First-principles data

optB88-vdW//rev-vdW-DF2 predicts that Si2H6 adsorbed on Br-precovered Mo(110) with 3.6 Br atoms per nm² (1.12 nm² surface supercell) (remark: the same calculation in rev-vdW-DF2 missed its lab check on clean surfaces; an adsorbate has partly split; it may split as it lands) has an adsorption energy (negative if bound) of -3.48 eV.

rev-vdW-DF2 gives O3 adsorbed on Ir(111) precovered with 1.2 (EtCp) per nm² (1.61 nm² cell) (remark: this method missed its lab check on clean surfaces; an adsorbed state may be short-lived; it may split as it lands) an adsorption energy (negative if bound) of -2.96 eV.

r2SCAN+rVV10//rev-vdW-DF2 predicts that Co(acac)2 adsorbed on Si-terminated CoSi2(111) precovered with 8.1 H per nm² (1.49 nm² cell, acac: acetylacetonate) (remark: the same calculation in rev-vdW-DF2 missed its lab check on clean surfaces; the layer has a lower arrangement that the search missed; may be bound too weakly, as this method favours another spin) has an adsorption energy (negative if bound) of -1.77 eV.

HSE06-D3//r2SCAN+rVV10 gives OH at the α-quartz SiO2(0001) surface, F density 9.7 per nm² (intact molecule, surface coverage 0.70 nm^-2) (remark: not checked against measurements) an adsorption energy (negative if bound) of -0.19 eV.

rev-vdW-DF2 predicts that HCHO adsorbed on Rh(111) precovered with 6.0 Cl per nm² (1.01 nm² cell) (remark: this method missed its lab check on clean surfaces) has an adsorption energy (negative if bound) of -0.64 eV and a change in adsorption energy from the clean surface (positive if weaker) of 0.49 eV.

r2SCAN+rVV10 predicts that NO on NH-terminated θ-TaN(0001), a complete NH layer occupying the next N sites (intact molecule, surface coverage 1.12 nm^-2) (remark: not checked against measurements; an idealized termination; a bond of the surface opens) has an adsorption energy (negative if bound) of -0.62 eV.

RPBE-D3//r2SCAN+rVV10 predicts that Si2H6 adsorbate on a bare m-HfO2(001) slab (intact molecule, surface coverage 0.95 nm^-2) (remark: not checked against measurements; the surface is metastable, as it has a lower form; at best metastable, as a reacted form is lower in r2SCAN+rVV10; a bond of the surface opens) has an adsorption energy (negative if bound) of -1.10 eV.

RPBE//rev-vdW-DF2 gives MoCl5(ads) on Si-terminated t-MoSi2(112) (Cl precoverage = 4.8 nm⁻²) (1.24 nm² surface supercell) (remark: the same calculation in rev-vdW-DF2 missed its lab check on clean surfaces; the surface itself rearranges; the layer rearranges into a higher form than its reference, and a lower one may exist; it may split as it lands) an adsorption energy (negative if bound) of 1.62 eV.

rev-vdW-DF2 predicts that atomic I coadsorbed with 5.9 preadsorbed CH3 per nm² on Ru(0001) (1.02 nm² surface supercell) (remark: this method missed its lab check on clean surfaces) has an adsorption energy (negative if bound) of -3.42 eV and a change in adsorption energy from the clean surface (positive if weaker) of 0.28 eV.

r2SCAN+rVV10 gives OH adsorbed on a bare InAs(110) slab (intact molecule, surface coverage 0.64 nm^-2) (remark: this method missed its lab check) an adsorption energy (negative if bound) of -2.25 eV.

HSE06-D3//r2SCAN+rVV10 gives CoCp2 adsorbed on Si(110), with one H on each top Si atom (intact molecule, surface coverage 0.80 nm^-2) (remark: not checked against measurements) an adsorption energy (negative if bound) of -0.44 eV.

r2SCAN+rVV10 predicts that ZrCp(NMe2)3 adsorbed on Ge(100)-(2×1), with one OH and one H on each dimer, and every OH on the same side of the row (intact molecule, surface coverage 0.78 nm^-2) (remark: not checked against measurements; at best metastable, as a reacted form is lower in r2SCAN+rVV10) has an adsorption energy (negative if bound) of -1.14 eV.

r2SCAN+rVV10//rev-vdW-DF2 predicts that Ni(Me-amd)2 adsorbed on Al/Ni-terminated NiAl(110) precovered with 5.5 C2H5 per nm² (1.64 nm² cell, Me-amd: N,N'-dimethylacetamidinate) (remark: the same calculation in rev-vdW-DF2 missed its lab check on clean surfaces; the layer rearranges into a lower form than its reference) has an adsorption energy (negative if bound) of -0.79 eV.

RPBE//rev-vdW-DF2 gives SiHCl3 adsorbed on Si-terminated Mo3Si(110) precovered with 8.9 Si per nm² (1.35 nm² cell) (remark: the same calculation in rev-vdW-DF2 missed its lab check on clean surfaces) an adsorption energy (negative if bound) of 0.24 eV.

ωB97M-V//r2SCAN+rVV10 predicts that SiF4 adsorbed on bare wurtzite ZnO(10-10) (coverage 0.75 per nm², intact) (remark: not checked against measurements) has an adsorption energy (negative if bound) of -1.99 eV.

ωB97M-V//r2SCAN+rVV10 gives Hf(NMe2)4 adsorbed on a free monolayer of MoSe2 (intact molecule, surface coverage 0.66 nm^-2) (remark: not checked against measurements) an adsorption energy (negative if bound) of -0.86 eV.